Relaxed structures from a DFT study of an adlayer of AlF on Al-terminated NiAl(100)

They can include metastable forms and reference structures, such as a clean host or a free molecule. Learned potentials proposed many of the starting structures, and made any amorphous part.

A slab (Al49FNi36), relaxed in rev-vdW-DF2 with the first 48 atoms held:
86
Lattice="10.3862 0 0 -3.9947 9.5872 0 0 0 25" pbc="T T F"
Al 1.997 0.4 6
Al 5.992 1.198 6
Al -0.399 1.997 6
Al 3.595 2.796 6
Al 7.59 3.595 6
Al 1.198 4.394 6
Al 5.193 5.193 6
Al -1.198 5.992 6
Al 2.796 6.791 6
Al 6.791 7.59 6
Al 0.399 8.389 6
Al 4.394 9.188 6
Ni 0 0 7.44
Ni 3.995 0.799 7.44
Ni 7.989 1.598 7.44
Ni 1.598 2.397 7.44
Ni 5.593 3.196 7.44
Ni -0.799 3.995 7.44
Ni 3.196 4.794 7.44
Ni 7.19 5.593 7.44
Ni 0.799 6.392 7.44
Ni 4.794 7.19 7.44
Ni -1.598 7.989 7.44
Ni 2.397 8.788 7.44
Al 1.997 0.4 8.881
Al 5.992 1.198 8.881
Al -0.399 1.997 8.881
Al 3.595 2.796 8.881
Al 7.59 3.595 8.881
Al 1.198 4.394 8.881
Al 5.193 5.193 8.881
Al -1.198 5.992 8.881
Al 2.796 6.791 8.881
Al 6.791 7.59 8.881
Al 0.399 8.389 8.881
Al 4.394 9.188 8.881
Ni 0 0 10.321
Ni 3.995 0.799 10.321
Ni 7.989 1.598 10.321
Ni 1.598 2.397 10.321
Ni 5.593 3.196 10.321
Ni -0.799 3.995 10.321
Ni 3.196 4.794 10.321
Ni 7.19 5.593 10.321
Ni 0.799 6.392 10.321
Ni 4.794 7.19 10.321
Ni -1.598 7.989 10.321
Ni 2.397 8.788 10.321
Al 2.001 0.418 11.766
Al 6.009 1.171 11.765
Al -0.375 2 11.796
Al 3.563 2.802 11.766
Al 7.622 3.59 11.766
Al 1.174 4.392 11.796
Al 5.176 5.221 11.765
Al -1.202 5.974 11.765
Al 2.789 6.815 11.796
Al 6.775 7.58 11.766
Al 0.415 8.399 11.766
Al 4.402 9.164 11.796
Ni 5.593 3.196 13.027
Ni 4.016 0.83 13.192
Ni 7.99 1.597 13.214
Ni 3.195 4.795 13.214
Ni 7.17 5.561 13.192
Ni 0.736 6.433 13.23
Ni -1.598 7.989 13.185
Ni -3.932 9.546 13.23
Ni 1.645 2.425 13.356
Ni -0.846 3.966 13.356
Ni 4.785 7.136 13.356
Ni 2.405 8.843 13.356
Al 2.046 0.385 14.609
Al -0.397 1.944 14.623
Al 1.196 4.447 14.623
Al -1.247 6.007 14.61
Al 2.746 6.773 14.623
Al 6.823 7.551 14.609
Al 0.367 8.428 14.609
Al 4.445 9.206 14.623
Al 5.98 1.277 14.708
Al 3.672 2.816 14.708
Al 7.513 3.576 14.708
Al 5.205 5.114 14.708
Al 5.593 3.196 16.531
F 5.593 3.196 18.205

A slab (Al49FNi36), relaxed in rev-vdW-DF2 with the first 48 atoms held:
86
Lattice="10.3862 0 0 -3.9947 9.5872 0 0 0 25" pbc="T T F"
Al 1.997 0.4 6
Al 5.992 1.198 6
Al -0.399 1.997 6
Al 3.595 2.796 6
Al 7.59 3.595 6
Al 1.198 4.394 6
Al 5.193 5.193 6
Al -1.198 5.992 6
Al 2.796 6.791 6
Al 6.791 7.59 6
Al 0.399 8.389 6
Al 4.394 9.188 6
Ni 0 0 7.44
Ni 3.995 0.799 7.44
Ni 7.989 1.598 7.44
Ni 1.598 2.397 7.44
Ni 5.593 3.196 7.44
Ni -0.799 3.995 7.44
Ni 3.196 4.794 7.44
Ni 7.19 5.593 7.44
Ni 0.799 6.392 7.44
Ni 4.794 7.19 7.44
Ni -1.598 7.989 7.44
Ni 2.397 8.788 7.44
Al 1.997 0.4 8.881
Al 5.992 1.198 8.881
Al -0.399 1.997 8.881
Al 3.595 2.796 8.881
Al 7.59 3.595 8.881
Al 1.198 4.394 8.881
Al 5.193 5.193 8.881
Al -1.198 5.992 8.881
Al 2.796 6.791 8.881
Al 6.791 7.59 8.881
Al 0.399 8.389 8.881
Al 4.394 9.188 8.881
Ni 0 0 10.321
Ni 3.995 0.799 10.321
Ni 7.989 1.598 10.321
Ni 1.598 2.397 10.321
Ni 5.593 3.196 10.321
Ni -0.799 3.995 10.321
Ni 3.196 4.794 10.321
Ni 7.19 5.593 10.321
Ni 0.799 6.392 10.321
Ni 4.794 7.19 10.321
Ni -1.598 7.989 10.321
Ni 2.397 8.788 10.321
Al -1.201 5.986 11.749
Al 2.006 0.411 11.76
Al 5.99 1.192 11.789
Al -0.392 1.992 11.769
Al 3.583 2.798 11.765
Al 7.585 3.589 11.76
Al 1.21 4.4 11.769
Al 5.184 5.194 11.784
Al 2.798 6.798 11.781
Al 6.781 7.583 11.752
Al 0.411 8.408 11.764
Al 4.393 9.172 11.772
Ni 7.989 1.593 13.218
Ni 5.562 3.189 13.241
Ni -0.783 3.994 13.203
Ni 7.187 5.583 13.202
Ni 0.759 6.433 13.212
Ni -1.596 7.981 13.175
Ni -3.97 9.558 13.196
Ni 3.998 0.824 13.268
Ni 1.584 2.405 13.3
Ni 3.21 4.79 13.275
Ni 4.799 7.173 13.292
Ni 2.41 8.799 13.308
Al 1.987 0.354 14.59
Al -0.408 1.974 14.618
Al 3.524 2.788 14.63
Al 7.654 3.606 14.6
Al 1.164 4.446 14.595
Al -1.222 5.999 14.597
Al 2.768 6.776 14.613
Al 6.825 7.583 14.606
Al 0.369 8.407 14.606
Al 4.442 9.195 14.614
Al 6.043 1.186 14.716
Al 5.243 5.223 14.714
F 3.765 2.835 16.446
Al 5.653 3.205 16.389

A slab (Al52F4Ni36), relaxed in rev-vdW-DF2 with the first 48 atoms held:
92
Lattice="10.3862 0 0 -3.9947 9.5872 0 0 0 25" pbc="T T F"
Al 1.997 0.4 6
Al 5.992 1.198 6
Al -0.399 1.997 6
Al 3.595 2.796 6
Al 7.59 3.595 6
Al 1.198 4.394 6
Al 5.193 5.193 6
Al -1.198 5.992 6
Al 2.796 6.791 6
Al 6.791 7.59 6
Al 0.399 8.389 6
Al 4.394 9.188 6
Ni 0 0 7.44
Ni 3.995 0.799 7.44
Ni 7.989 1.598 7.44
Ni 1.598 2.397 7.44
Ni 5.593 3.196 7.44
Ni -0.799 3.995 7.44
Ni 3.196 4.794 7.44
Ni 7.19 5.593 7.44
Ni 0.799 6.392 7.44
Ni 4.794 7.19 7.44
Ni -1.598 7.989 7.44
Ni 2.397 8.788 7.44
Al 1.997 0.4 8.881
Al 5.992 1.198 8.881
Al -0.399 1.997 8.881
Al 3.595 2.796 8.881
Al 7.59 3.595 8.881
Al 1.198 4.394 8.881
Al 5.193 5.193 8.881
Al -1.198 5.992 8.881
Al 2.796 6.791 8.881
Al 6.791 7.59 8.881
Al 0.399 8.389 8.881
Al 4.394 9.188 8.881
Ni 0 0 10.321
Ni 3.995 0.799 10.321
Ni 7.989 1.598 10.321
Ni 1.598 2.397 10.321
Ni 5.593 3.196 10.321
Ni -0.799 3.995 10.321
Ni 3.196 4.794 10.321
Ni 7.19 5.593 10.321
Ni 0.799 6.392 10.321
Ni 4.794 7.19 10.321
Ni -1.598 7.989 10.321
Ni 2.397 8.788 10.321
Al 1.989 0.405 11.749
Al 6 1.193 11.749
Al 3.587 2.802 11.749
Al 7.599 3.589 11.749
Al 5.184 5.198 11.749
Al -1.19 5.986 11.749
Al 6.782 7.596 11.748
Al 0.408 8.383 11.749
Al -0.399 1.998 11.763
Al 1.198 4.394 11.763
Al 2.796 6.791 11.763
Al 4.394 9.188 11.763
Ni 3.994 0.798 13.119
Ni 5.592 3.196 13.12
Ni 7.19 5.592 13.117
Ni -1.598 7.989 13.118
Ni 7.976 1.607 13.229
Ni 1.612 2.388 13.228
Ni -0.813 4.004 13.23
Ni 3.21 4.784 13.228
Ni 0.785 6.401 13.228
Ni 4.808 7.181 13.228
Ni 2.383 8.797 13.229
Ni -3.981 9.578 13.228
Al -0.399 1.997 14.6
Al 1.198 4.394 14.6
Al 2.797 6.79 14.6
Al 4.395 9.187 14.6
Al 1.998 0.399 14.671
Al 5.991 1.2 14.672
Al 3.597 2.797 14.672
Al 7.589 3.598 14.672
Al 5.195 5.194 14.671
Al -1.201 5.995 14.672
Al 6.793 7.589 14.671
Al 0.398 8.39 14.672
Al 3.998 0.808 16.556
Al 5.595 3.204 16.556
Al 7.193 5.601 16.557
Al -1.595 7.999 16.556
F 4.799 2.005 17.799
F 6.394 4.403 17.8
F -2.391 6.799 17.799
F -0.796 9.197 17.799

A slab (Al52F4Ni36), relaxed in rev-vdW-DF2 with the first 48 atoms held:
92
Lattice="10.3862 0 0 -3.9947 9.5872 0 0 0 25" pbc="T T F"
Al 1.997 0.4 6
Al 5.992 1.198 6
Al -0.399 1.997 6
Al 3.595 2.796 6
Al 7.59 3.595 6
Al 1.198 4.394 6
Al 5.193 5.193 6
Al -1.198 5.992 6
Al 2.796 6.791 6
Al 6.791 7.59 6
Al 0.399 8.389 6
Al 4.394 9.188 6
Ni 0 0 7.44
Ni 3.995 0.799 7.44
Ni 7.989 1.598 7.44
Ni 1.598 2.397 7.44
Ni 5.593 3.196 7.44
Ni -0.799 3.995 7.44
Ni 3.196 4.794 7.44
Ni 7.19 5.593 7.44
Ni 0.799 6.392 7.44
Ni 4.794 7.19 7.44
Ni -1.598 7.989 7.44
Ni 2.397 8.788 7.44
Al 1.997 0.4 8.881
Al 5.992 1.198 8.881
Al -0.399 1.997 8.881
Al 3.595 2.796 8.881
Al 7.59 3.595 8.881
Al 1.198 4.394 8.881
Al 5.193 5.193 8.881
Al -1.198 5.992 8.881
Al 2.796 6.791 8.881
Al 6.791 7.59 8.881
Al 0.399 8.389 8.881
Al 4.394 9.188 8.881
Ni 0 0 10.321
Ni 3.995 0.799 10.321
Ni 7.989 1.598 10.321
Ni 1.598 2.397 10.321
Ni 5.593 3.196 10.321
Ni -0.799 3.995 10.321
Ni 3.196 4.794 10.321
Ni 7.19 5.593 10.321
Ni 0.799 6.392 10.321
Ni 4.794 7.19 10.321
Ni -1.598 7.989 10.321
Ni 2.397 8.788 10.321
Al -1.221 5.946 11.746
Al 0.431 8.428 11.742
Al 2.01 0.437 11.754
Al 6.02 1.182 11.76
Al -0.376 2.013 11.782
Al 3.574 2.81 11.755
Al 7.614 3.577 11.761
Al 1.176 4.386 11.775
Al 5.175 5.209 11.758
Al 2.796 6.815 11.779
Al 6.757 7.562 11.756
Al 4.39 9.158 11.783
Ni 5.592 3.196 13.002
Ni 0.745 6.432 13.029
Ni -1.587 7.977 13.024
Ni -3.963 9.566 13.088
Ni 4.023 0.827 13.183
Ni 8.051 1.555 13.224
Ni 3.149 4.828 13.215
Ni 7.184 5.557 13.194
Ni 1.646 2.481 13.312
Ni -0.845 3.944 13.335
Ni 4.726 7.111 13.326
Ni 2.427 8.842 13.332
Al 2.049 0.382 14.589
Al -1.203 6.026 14.649
Al 6.827 7.552 14.591
Al 0.364 8.389 14.625
Al 5.991 1.279 14.666
Al -0.34 1.942 14.683
Al 3.671 2.827 14.668
Al 7.511 3.56 14.668
Al 1.148 4.512 14.659
Al 5.194 5.11 14.672
Al 2.656 6.792 14.699
Al 4.467 9.155 14.685
Al -3.912 9.533 16.405
Al 5.587 3.193 16.512
Al -1.629 8.031 16.506
Al 0.761 6.403 16.723
F -2.828 8.813 17.744
F -0.524 7.378 17.769
F 1.485 5.686 18.049
F 5.643 3.154 18.179

A slab (Al52F4Ni36), relaxed in rev-vdW-DF2 with the first 48 atoms held:
92
Lattice="10.3862 0 0 -3.9947 9.5872 0 0 0 25" pbc="T T F"
Al 1.997 0.4 6
Al 5.992 1.198 6
Al -0.399 1.997 6
Al 3.595 2.796 6
Al 7.59 3.595 6
Al 1.198 4.394 6
Al 5.193 5.193 6
Al -1.198 5.992 6
Al 2.796 6.791 6
Al 6.791 7.59 6
Al 0.399 8.389 6
Al 4.394 9.188 6
Ni 0 0 7.44
Ni 3.995 0.799 7.44
Ni 7.989 1.598 7.44
Ni 1.598 2.397 7.44
Ni 5.593 3.196 7.44
Ni -0.799 3.995 7.44
Ni 3.196 4.794 7.44
Ni 7.19 5.593 7.44
Ni 0.799 6.392 7.44
Ni 4.794 7.19 7.44
Ni -1.598 7.989 7.44
Ni 2.397 8.788 7.44
Al 1.997 0.4 8.881
Al 5.992 1.198 8.881
Al -0.399 1.997 8.881
Al 3.595 2.796 8.881
Al 7.59 3.595 8.881
Al 1.198 4.394 8.881
Al 5.193 5.193 8.881
Al -1.198 5.992 8.881
Al 2.796 6.791 8.881
Al 6.791 7.59 8.881
Al 0.399 8.389 8.881
Al 4.394 9.188 8.881
Ni 0 0 10.321
Ni 3.995 0.799 10.321
Ni 7.989 1.598 10.321
Ni 1.598 2.397 10.321
Ni 5.593 3.196 10.321
Ni -0.799 3.995 10.321
Ni 3.196 4.794 10.321
Ni 7.19 5.593 10.321
Ni 0.799 6.392 10.321
Ni 4.794 7.19 10.321
Ni -1.598 7.989 10.321
Ni 2.397 8.788 10.321
Al 1.995 0.399 11.748
Al -0.403 2.041 11.743
Al 6.791 7.593 11.748
Al 4.353 9.174 11.743
Al 5.963 1.149 11.774
Al 3.595 2.765 11.753
Al 7.624 3.641 11.774
Al 1.198 4.389 11.752
Al 5.222 5.206 11.753
Al -1.181 6.008 11.782
Al 2.801 6.793 11.752
Al 0.392 8.367 11.782
Ni 10.321 0.044 13.033
Ni 7.982 1.603 13.089
Ni 5.628 3.172 13.063
Ni 3.226 4.773 13.096
Ni 1.584 2.385 13.19
Ni 0.904 6.322 13.245
Ni 4.799 7.208 13.19
Ni -1.682 8.046 13.234
Ni 3.91 0.74 13.29
Ni -0.733 4.019 13.298
Ni 7.212 5.694 13.29
Ni 2.4 8.717 13.298
Al 5.971 1.187 14.636
Al 3.631 2.767 14.6
Al 7.593 3.619 14.636
Al 5.234 5.171 14.6
Al -1.153 6.048 14.584
Al 0.365 8.325 14.584
Al 1.855 0.424 14.684
Al -0.423 1.982 14.665
Al 1.282 4.34 14.694
Al 2.878 6.734 14.694
Al 6.713 7.713 14.684
Al 4.399 9.216 14.664
Al 3.29 4.732 16.41
Al 7.896 1.659 16.52
Al 5.575 3.206 16.516
Al 10.308 0.052 16.701
F 8.952 0.951 17.785
F 6.704 2.456 17.771
F 4.408 3.985 17.757
F -3.241 9.091 18.051

A slab (Al52F4Ni36), relaxed in rev-vdW-DF2 with the first 48 atoms held:
92
Lattice="10.3862 0 0 -3.9947 9.5872 0 0 0 25" pbc="T T F"
Al 1.997 0.4 6
Al 5.992 1.198 6
Al -0.399 1.997 6
Al 3.595 2.796 6
Al 7.59 3.595 6
Al 1.198 4.394 6
Al 5.193 5.193 6
Al -1.198 5.992 6
Al 2.796 6.791 6
Al 6.791 7.59 6
Al 0.399 8.389 6
Al 4.394 9.188 6
Ni 0 0 7.44
Ni 3.995 0.799 7.44
Ni 7.989 1.598 7.44
Ni 1.598 2.397 7.44
Ni 5.593 3.196 7.44
Ni -0.799 3.995 7.44
Ni 3.196 4.794 7.44
Ni 7.19 5.593 7.44
Ni 0.799 6.392 7.44
Ni 4.794 7.19 7.44
Ni -1.598 7.989 7.44
Ni 2.397 8.788 7.44
Al 1.997 0.4 8.881
Al 5.992 1.198 8.881
Al -0.399 1.997 8.881
Al 3.595 2.796 8.881
Al 7.59 3.595 8.881
Al 1.198 4.394 8.881
Al 5.193 5.193 8.881
Al -1.198 5.992 8.881
Al 2.796 6.791 8.881
Al 6.791 7.59 8.881
Al 0.399 8.389 8.881
Al 4.394 9.188 8.881
Ni 0 0 10.321
Ni 3.995 0.799 10.321
Ni 7.989 1.598 10.321
Ni 1.598 2.397 10.321
Ni 5.593 3.196 10.321
Ni -0.799 3.995 10.321
Ni 3.196 4.794 10.321
Ni 7.19 5.593 10.321
Ni 0.799 6.392 10.321
Ni 4.794 7.19 10.321
Ni -1.598 7.989 10.321
Ni 2.397 8.788 10.321
Al 2.025 0.405 11.727
Al 5.974 1.185 11.736
Al -0.401 2.005 11.718
Al 1.186 4.429 11.746
Al 4.381 9.176 11.729
Al 3.609 2.808 11.768
Al 7.581 3.635 11.761
Al 5.192 5.185 11.759
Al -1.198 5.996 11.779
Al 2.789 6.787 11.784
Al 6.809 7.547 11.759
Al 0.398 8.365 11.768
Ni -3.938 9.561 13.049
Ni 7.952 1.627 13.067
Ni 1.602 2.454 13.131
Ni 3.988 0.784 13.217
Ni 5.616 3.208 13.233
Ni -0.814 3.983 13.231
Ni 4.819 7.177 13.172
Ni 3.159 4.778 13.261
Ni 0.817 6.403 13.339
Ni -1.619 8.005 13.259
Ni 2.362 8.759 13.287
Ni 7.171 5.572 13.355
Al 6.02 1.226 14.55
Al -0.428 1.944 14.49
Al 4.485 9.202 14.476
Al 1.955 0.474 14.581
Al 1.16 4.38 14.623
Al 5.159 5.182 14.599
Al -1.21 5.987 14.585
Al 0.317 8.407 14.635
Al 3.652 2.765 14.665
Al 7.627 3.525 14.734
Al 2.887 6.765 14.695
Al 6.765 7.628 14.704
Al -0.002 0.051 16.409
F 1.164 3.932 16.422
F 0.639 8.593 16.439
Al 2.546 8.69 16.432
Al 8.004 1.448 16.47
Al 2.091 2.33 16.671
F 9.304 0.803 17.738
F 2.016 2.095 18.323

A slab (Al54F6Ni36), relaxed in rev-vdW-DF2 with the first 48 atoms held:
96
Lattice="10.3862 0 0 -3.9947 9.5872 0 0 0 25" pbc="T T F"
Al 1.997 0.4 6
Al 5.992 1.198 6
Al -0.399 1.997 6
Al 3.595 2.796 6
Al 7.59 3.595 6
Al 1.198 4.394 6
Al 5.193 5.193 6
Al -1.198 5.992 6
Al 2.796 6.791 6
Al 6.791 7.59 6
Al 0.399 8.389 6
Al 4.394 9.188 6
Ni 0 0 7.44
Ni 3.995 0.799 7.44
Ni 7.989 1.598 7.44
Ni 1.598 2.397 7.44
Ni 5.593 3.196 7.44
Ni -0.799 3.995 7.44
Ni 3.196 4.794 7.44
Ni 7.19 5.593 7.44
Ni 0.799 6.392 7.44
Ni 4.794 7.19 7.44
Ni -1.598 7.989 7.44
Ni 2.397 8.788 7.44
Al 1.997 0.4 8.881
Al 5.992 1.198 8.881
Al -0.399 1.997 8.881
Al 3.595 2.796 8.881
Al 7.59 3.595 8.881
Al 1.198 4.394 8.881
Al 5.193 5.193 8.881
Al -1.198 5.992 8.881
Al 2.796 6.791 8.881
Al 6.791 7.59 8.881
Al 0.399 8.389 8.881
Al 4.394 9.188 8.881
Ni 0 0 10.321
Ni 3.995 0.799 10.321
Ni 7.989 1.598 10.321
Ni 1.598 2.397 10.321
Ni 5.593 3.196 10.321
Ni -0.799 3.995 10.321
Ni 3.196 4.794 10.321
Ni 7.19 5.593 10.321
Ni 0.799 6.392 10.321
Ni 4.794 7.19 10.321
Ni -1.598 7.989 10.321
Ni 2.397 8.788 10.321
Al 2.003 0.408 11.748
Al 5.986 1.19 11.748
Al -0.394 2.006 11.748
Al 3.59 2.788 11.748
Al 7.596 3.604 11.748
Al 1.193 4.386 11.748
Al 5.199 5.202 11.748
Al -1.204 5.983 11.748
Al 2.802 6.8 11.748
Al 6.785 7.581 11.748
Al 0.405 8.398 11.748
Al 4.388 9.179 11.748
Ni 0 0 13.097
Ni 7.989 1.598 13.097
Ni 5.593 3.196 13.097
Ni 3.196 4.794 13.097
Ni 0.799 6.392 13.097
Ni -1.598 7.99 13.097
Ni 3.995 0.799 13.214
Ni 1.598 2.397 13.214
Ni -0.799 3.995 13.214
Ni 7.191 5.593 13.214
Ni 4.794 7.19 13.214
Ni 2.397 8.788 13.214
Al 1.994 0.394 14.642
Al 5.996 1.204 14.642
Al -0.403 1.991 14.642
Al 3.599 2.801 14.642
Al 7.587 3.59 14.642
Al 1.203 4.399 14.642
Al 5.19 5.187 14.642
Al -1.194 5.997 14.642
Al 2.793 6.785 14.643
Al 6.795 7.595 14.642
Al 0.396 8.383 14.642
Al 4.398 9.193 14.642
Al 7.989 1.597 16.523
Al 5.592 3.195 16.523
Al 3.197 4.792 16.524
Al 0.799 6.39 16.523
Al -1.598 7.988 16.523
Al 6.391 9.586 16.523
F 9.187 0.797 17.767
F 6.791 2.396 17.767
F 4.394 3.993 17.767
F 1.998 5.591 17.767
F -0.399 7.189 17.767
F -2.796 8.787 17.767

A slab (Al54F6Ni36), relaxed in rev-vdW-DF2 with the first 48 atoms held:
96
Lattice="10.3862 0 0 -3.9947 9.5872 0 0 0 25" pbc="T T F"
Al 1.997 0.4 6
Al 5.992 1.198 6
Al -0.399 1.997 6
Al 3.595 2.796 6
Al 7.59 3.595 6
Al 1.198 4.394 6
Al 5.193 5.193 6
Al -1.198 5.992 6
Al 2.796 6.791 6
Al 6.791 7.59 6
Al 0.399 8.389 6
Al 4.394 9.188 6
Ni 0 0 7.44
Ni 3.995 0.799 7.44
Ni 7.989 1.598 7.44
Ni 1.598 2.397 7.44
Ni 5.593 3.196 7.44
Ni -0.799 3.995 7.44
Ni 3.196 4.794 7.44
Ni 7.19 5.593 7.44
Ni 0.799 6.392 7.44
Ni 4.794 7.19 7.44
Ni -1.598 7.989 7.44
Ni 2.397 8.788 7.44
Al 1.997 0.4 8.881
Al 5.992 1.198 8.881
Al -0.399 1.997 8.881
Al 3.595 2.796 8.881
Al 7.59 3.595 8.881
Al 1.198 4.394 8.881
Al 5.193 5.193 8.881
Al -1.198 5.992 8.881
Al 2.796 6.791 8.881
Al 6.791 7.59 8.881
Al 0.399 8.389 8.881
Al 4.394 9.188 8.881
Ni 0 0 10.321
Ni 3.995 0.799 10.321
Ni 7.989 1.598 10.321
Ni 1.598 2.397 10.321
Ni 5.593 3.196 10.321
Ni -0.799 3.995 10.321
Ni 3.196 4.794 10.321
Ni 7.19 5.593 10.321
Ni 0.799 6.392 10.321
Ni 4.794 7.19 10.321
Ni -1.598 7.989 10.321
Ni 2.397 8.788 10.321
Al -0.376 1.985 11.748
Al 7.583 3.578 11.745
Al 1.198 4.393 11.735
Al 5.198 5.173 11.746
Al -1.212 5.978 11.734
Al 2.785 6.807 11.729
Al 6.799 7.556 11.729
Al 4.388 9.185 11.725
Al 2.025 0.421 11.769
Al 5.976 1.206 11.763
Al 3.603 2.805 11.779
Al 0.387 8.442 11.752
Ni 8.002 1.563 13.104
Ni -0.799 3.976 13.15
Ni 3.177 4.849 13.109
Ni 0.755 6.453 13.074
Ni 4.795 7.193 13.092
Ni -1.598 7.97 13.112
Ni 6.415 9.514 13.087
Ni 7.189 5.536 13.215
Ni 2.378 8.799 13.184
Ni 4.015 0.898 13.339
Ni 1.629 2.422 13.255
Ni 5.619 3.168 13.257
Al 1.96 0.391 14.641
Al -0.361 1.932 14.594
Al 7.653 3.554 14.649
Al 1.14 4.458 14.566
Al 5.184 5.166 14.59
Al -1.233 5.979 14.627
Al 2.731 6.829 14.646
Al 4.403 9.138 14.621
Al 6.055 1.185 14.703
Al 6.782 7.542 14.657
Al 0.389 8.415 14.653
Al 3.563 2.913 14.756
Al 8.098 1.606 16.382
Al 0.575 6.411 16.512
Al 4.746 6.886 16.5
Al -1.624 8.097 16.518
Al 2.93 4.805 16.59
Al 6.167 9.328 16.804
F 9.229 0.994 17.8
F 1.526 5.481 17.76
F 4.09 5.658 17.762
F -0.554 7.263 17.788
F 5.286 7.988 17.82
F -2.703 8.962 17.806

A slab (Al54F6Ni36), relaxed in rev-vdW-DF2 with the first 48 atoms held:
96
Lattice="10.3862 0 0 -3.9947 9.5872 0 0 0 25" pbc="T T F"
Al 1.997 0.4 6
Al 5.992 1.198 6
Al -0.399 1.997 6
Al 3.595 2.796 6
Al 7.59 3.595 6
Al 1.198 4.394 6
Al 5.193 5.193 6
Al -1.198 5.992 6
Al 2.796 6.791 6
Al 6.791 7.59 6
Al 0.399 8.389 6
Al 4.394 9.188 6
Ni 0 0 7.44
Ni 3.995 0.799 7.44
Ni 7.989 1.598 7.44
Ni 1.598 2.397 7.44
Ni 5.593 3.196 7.44
Ni -0.799 3.995 7.44
Ni 3.196 4.794 7.44
Ni 7.19 5.593 7.44
Ni 0.799 6.392 7.44
Ni 4.794 7.19 7.44
Ni -1.598 7.989 7.44
Ni 2.397 8.788 7.44
Al 1.997 0.4 8.881
Al 5.992 1.198 8.881
Al -0.399 1.997 8.881
Al 3.595 2.796 8.881
Al 7.59 3.595 8.881
Al 1.198 4.394 8.881
Al 5.193 5.193 8.881
Al -1.198 5.992 8.881
Al 2.796 6.791 8.881
Al 6.791 7.59 8.881
Al 0.399 8.389 8.881
Al 4.394 9.188 8.881
Ni 0 0 10.321
Ni 3.995 0.799 10.321
Ni 7.989 1.598 10.321
Ni 1.598 2.397 10.321
Ni 5.593 3.196 10.321
Ni -0.799 3.995 10.321
Ni 3.196 4.794 10.321
Ni 7.19 5.593 10.321
Ni 0.799 6.392 10.321
Ni 4.794 7.19 10.321
Ni -1.598 7.989 10.321
Ni 2.397 8.788 10.321
Al 1.975 0.429 11.737
Al 6.015 1.192 11.741
Al 3.558 2.812 11.735
Al 5.195 5.2 11.743
Al -1.198 5.968 11.737
Al 0.409 8.399 11.717
Al -0.41 2.007 11.775
Al 7.613 3.582 11.764
Al 1.174 4.385 11.767
Al 2.829 6.796 11.75
Al 6.775 7.585 11.755
Al 4.412 9.168 11.753
Ni 4 0.829 13.087
Ni 5.542 3.178 13.08
Ni 7.182 5.579 13.15
Ni 0.831 6.424 13.091
Ni -1.594 8.043 13.066
Ni 8 1.542 13.235
Ni 3.219 4.815 13.198
Ni 2.396 8.785 13.18
Ni 1.569 2.398 13.263
Ni 4.823 7.137 13.301
Ni -3.98 9.563 13.255
Ni -0.834 3.954 13.457
Al -1.184 6.155 14.504
Al 2.049 0.375 14.633
Al -0.401 1.878 14.643
Al 3.581 2.803 14.649
Al 7.449 3.53 14.598
Al 1.28 4.461 14.595
Al 0.432 8.42 14.617
Al 4.369 9.137 14.578
Al 5.984 1.175 14.682
Al 5.199 5.161 14.705
Al 2.784 6.813 14.683
Al 6.833 7.57 14.694
Al -0.785 4.135 16.263
F -0.464 2.294 16.456
Al 0.941 6.352 16.522
Al 3.976 0.813 16.552
Al 5.481 3.192 16.576
Al -1.619 7.998 16.599
Al 7.304 5.443 16.696
F 4.716 1.994 17.82
F 6.284 4.33 17.844
F -2.466 6.845 17.821
F -0.852 9.236 17.782
F 0.841 6.679 18.173

A slab (Al54F6Ni36), relaxed in rev-vdW-DF2 with the first 48 atoms held:
96
Lattice="10.3862 0 0 -3.9947 9.5872 0 0 0 25" pbc="T T F"
Al 1.997 0.4 6
Al 5.992 1.198 6
Al -0.399 1.997 6
Al 3.595 2.796 6
Al 7.59 3.595 6
Al 1.198 4.394 6
Al 5.193 5.193 6
Al -1.198 5.992 6
Al 2.796 6.791 6
Al 6.791 7.59 6
Al 0.399 8.389 6
Al 4.394 9.188 6
Ni 0 0 7.44
Ni 3.995 0.799 7.44
Ni 7.989 1.598 7.44
Ni 1.598 2.397 7.44
Ni 5.593 3.196 7.44
Ni -0.799 3.995 7.44
Ni 3.196 4.794 7.44
Ni 7.19 5.593 7.44
Ni 0.799 6.392 7.44
Ni 4.794 7.19 7.44
Ni -1.598 7.989 7.44
Ni 2.397 8.788 7.44
Al 1.997 0.4 8.881
Al 5.992 1.198 8.881
Al -0.399 1.997 8.881
Al 3.595 2.796 8.881
Al 7.59 3.595 8.881
Al 1.198 4.394 8.881
Al 5.193 5.193 8.881
Al -1.198 5.992 8.881
Al 2.796 6.791 8.881
Al 6.791 7.59 8.881
Al 0.399 8.389 8.881
Al 4.394 9.188 8.881
Ni 0 0 10.321
Ni 3.995 0.799 10.321
Ni 7.989 1.598 10.321
Ni 1.598 2.397 10.321
Ni 5.593 3.196 10.321
Ni -0.799 3.995 10.321
Ni 3.196 4.794 10.321
Ni 7.19 5.593 10.321
Ni 0.799 6.392 10.321
Ni 4.794 7.19 10.321
Ni -1.598 7.989 10.321
Ni 2.397 8.788 10.321
Al 1.996 0.402 11.733
Al 1.205 4.374 11.736
Al -1.234 5.962 11.74
Al 2.803 6.77 11.733
Al 0.408 8.394 11.723
Al 4.413 9.21 11.741
Al 6.009 1.228 11.772
Al -0.415 2.007 11.766
Al 3.609 2.796 11.767
Al 7.568 3.604 11.78
Al 5.207 5.179 11.792
Al 6.779 7.6 11.76
Ni 4.025 0.813 13.137
Ni 0.751 6.356 13.078
Ni -1.594 7.937 13.109
Ni 2.45 8.778 13.105
Ni 0.008 0.041 13.211
Ni 1.585 2.394 13.158
Ni -0.787 4.011 13.212
Ni 3.208 4.759 13.194
Ni 4.782 7.212 13.159
Ni 7.979 1.617 13.254
Ni 7.165 5.64 13.284
Ni 5.565 3.199 13.386
Al 2.096 0.325 14.514
Al 0.402 8.356 14.508
Al 7.62 3.635 14.601
Al 1.19 4.397 14.617
Al 2.724 6.761 14.56
Al 4.409 9.184 14.641
Al 5.979 1.153 14.681
Al -0.437 2.017 14.687
Al 3.535 2.739 14.727
Al 5.153 5.232 14.738
Al -1.172 6.025 14.708
Al 6.769 7.62 14.684
Al 2.293 8.743 16.368
Al 1.492 2.047 16.491
Al 4.323 6.564 16.833
Al -0.203 7.329 16.925
Al -3.025 8.986 16.853
Al 1.622 4.824 17.097
F 3.103 5.477 17.839
F -1.584 8.07 17.802
F 1.141 8.322 17.792
F 0.413 5.883 17.937
F 1.476 3.264 17.986
F 5.1 7.269 18.156
